Simulation summary

Compound  System  Method  Remark  Result
amorphous gallium zinc oxide with an atomic Ga:Zn ratio of 2:1  O atom (bonded to 1 Ga and 2 Zn; 3.22 Å from the defect) at an O vacancy holding one H (charge -1; as H on metal; the missing O was bonded to 2 Ga and 1 Zn; nearest metals Ga at 1.4 Å, Zn at 1.5 Å, Ga at 2.1 Å, Zn at 3.1 Å and Ga at 3.3 Å)  HSE06 on r2SCAN geometries  such values missed their lab check; a learned potential made the glass; metals trap two of the electrons, and in HSE06 such forms are almost never as stable as charge +1  ¹⁷O QCC (C_Q) 5.45 MHz
second transition state in the aqueous cleavage of the Si-H bond of SiH(SiH3)2-H (a cluster model of silicon) by OH⁻  no further explicit waters, etchant at 1 mol/L, associative path; at this point: Si-H breaks and H transfer  B3LYP-D4/C-PCM  -  Si–H_LG distance (LG: leaving group) 2.488 Å; modulus of the imaginary frequency ωi 290 cm⁻¹